Calculated properties

a learned potential (on structures that it relaxed and DFT didn't) run on Gd2S3-type Sc2O3 [Pnma], ion: O, by: vacancy, directions: 1 finished: MLIP migration energy for vacancy-mediated O diffusion along the most favorable pathway = 0.46 eV
a learned potential (on structures that it relaxed and DFT didn't) run on Ca3Al2O6 [I4/mmm], ion: O, by: vacancy, directions: 1 finished: MLIP migration energy for vacancy-mediated O diffusion along the most favorable pathway = 0.32 eV